First-principles data

When AlTlFeH6 (space group C2/m) is calculated with r2SCAN+rVV10, the formation energy from the elements is 0.02 eV/atom.
We ran r2SCAN on a (1 3 0) slab of RuTiO4 (space group Cmmm) and found that its surface energy per unit area is 1.19 J/m².
When Sn2ZnHgP4 (space group I-4) is calculated with HSE06, the computed lowest direct bandgap is 1.03 eV.
When a (11-20) slab of Ti8Hg6PbSrO24 (space group R-3) is calculated with r2SCAN, the surface energy per unit area is 1.03 J/m².
When Sn2CdTeO8 (space group C2/m) is calculated with r2SCAN, the formation energy from the elements is -1.50 eV/atom.
When AlIn2AgO5 (space group P-6m2) is calculated with r2SCAN, the formation energy from the elements is -1.97 eV/atom.
When MoB2S4 (space group P-3m1) is calculated with HSE06, the computed lowest direct bandgap is 2.43 eV.
We ran optB86b-vdW on PoSe3 (space group P21/m) and found that its V/N is 28.4 Å3/atom.
When Rb2Nb3W3O14F4 (space group Pmm2) is calculated with optB86b-vdW, the formation energy from the elements is -2.64 eV/atom.
When Cu6YSi2 (space group P4/mmm) is calculated with r2SCAN, the V/N is 13.8 Å3/atom.
We ran AMSET (on r2SCAN's bands) on In2Si2O7 (indium disilicate) (space group C2/m) (wavelength: 248, thickness: 2000, diameter: 80, bias: 5, gap: HSE06, bands: semilocal) and found that its electron mobility (μ_e) in the PD is 67.0 cm2/V·s and its hole drift mobility in the photodiode is 1.3 cm2/V·s.
We ran r2SCAN on a (1 0 -1) slab of ReZr8 (space group C2/m) and found that its surface energy per unit area is 1.67 J/m².
When In2Rb2TeS3 (space group Fmm2) is calculated with r2SCAN+rVV10, the V/N is 29.5 Å3/atom.
When VO2F (vanadium dioxyfluoride) (space group Pmm2) is calculated with r2SCAN+U (remark: without LO-TO splitting), the highest Γ-point phonon frequency is 1070 1/cm.
When the (20-1) surface of Sr3Ge2P2 (space group P21/m) is calculated with r2SCAN+rVV10, the surface energy per unit area is 0.60 J/m².
When a (0001) slab of Sc2Te2Se (space group R-3m) is calculated with r2SCAN+rVV10, the surface energy per unit area is 0.16 J/m².
We ran r2SCAN on LiZnBS3 (space group Cc) and found that its hydrostatic piezoelectric strain constant is 11.3 pC/N, its largest shear piezoelectric strain constant is 11.7 pC/N, its maximum thickness-shear electromechanical coupling coefficient k² is 4.1 % and its sensor FOM (clamped thin film) is 1.7 GV/m.
When cubic Laves phase Os2Pr is calculated with Meep, on r2SCAN, the contrast for dense lines and spaces on the mask is 92.6 % and the reticle-induced offset in best focus between two pitches is 8.9 nm.
When TiNb2B (space group Pmmn) is calculated with r2SCAN, the V/N is 14.3 Å3/atom.
When ScAlGe (space group Cmcm) is calculated with r2SCAN, the ρ(300 K) is 20.6 μΩ-cm.
We ran r2SCAN on MnPb2O4 (space group P4_2/mbc) and found that its volumetric mass density is 8.22 g/cm³, its ΔE vs. competing phases is 36 meV/atom and its crystal binding energy relative to isolated atoms is 4.47 eV/atom.
We ran HSE06 on Li6Mg2ZnSi3Te12 (space group I-4) and found that its computed bandgap energy is 2.50 eV.
When NiAs-type titanium monoselenide is calculated with r2SCAN+D4, the magnetic moment per atom is 0.00 Bohr magnetons per atom.
We ran r2SCAN on ZnCuLaP2 (space group P3m1) and found that its bulk modulus is 90 GPa.